DFT results

When NaAg₄Mn₂Cl₁₂ in P2/m is calculated with r2SCAN+U+rVV10, the net magnetic moment μ is 0.4 μ_B/atom.
When LiSrAs in Pnma is calculated with r2SCAN+rVV10, the density is 4.10 g/cc, the energy relative to competing phases is -68 meV atom⁻¹ and the cohesive energy is 3.43 eV/atom.
When ScMnAl in Imma is calculated with r²SCAN, the average volume per atom is 18 Å3/atom.
We ran r²SCAN on Ba₃Al₅ in R3̄m and found that its net magnetic moment μ is 0.0 μ_B/atom.
When NaMnF₅ in Immm is calculated with HSE06, the maximum local magnetic moment is 2.45 Bohr magnetons, the magnetisation μ_0M is 0.00 T and the min(E_non-FM) − E_FM is -9 meV per magnetic atom.
We ran r²SCAN on LuNi₂Be₃ in P6/mmm and found that its average volume per atom is 12 Å3/atom.
When Rb₂MnS₂ in P4₂/mcm is calculated with r²SCAN, the net magnetic moment μ is 0.0 μ_B/atom.
We ran r2SCAN+D4 on Hg₃Al₂Br₈ in P1̄ and found that its lattice energy is 223.5 kJ/mol.